crystal; symmetry; case; theory; computed E_g [eV]; observed
Cd3Mg2Te6Zn; C222, #21; uniaxial strain ∥ [100]: +1%, transverse dimensions constant; HSE06@PBE; 1.94; -
O3Sc2; R-3c, #167; under an applied pressure of 15 GPa; GGA-PBE; 4.42; O3Sc2 (Ia-3) at ambient pressure: band gap = 6.0 eV (approximate)
Sb2O3; P42/mcm; on the lattice of Y2O3; r²SCAN; 0.00; unstrained Sb2O3 (phase not stated): band gap = 4.2 eV
Al3C5Zr3; P63/mmc, #194; in the Ti3Al3C5 lattice; GGA-PBE; 0.00; unstrained Al3C5Zr3 (P63/mmc): band gap = 0 eV (metallic, no gap)
CrSb2; Fdd2; -; LAK; 0.00; CrSb2 (Pnnm): band gap = 0.16 eV (300 to 550 K, thermal gap, resistivity versus temperature)
YAl5N6; P-3m1; -; GW (G0W0@PBE); 1.16; -
AlO6TaTi; P42nm, #102; -; DFT-LDA; 1.87; -
2H-SZn; -; -; GGA-PBE; 2.07; band gap = 3.91 eV (2H, 2 K, gap at Gamma)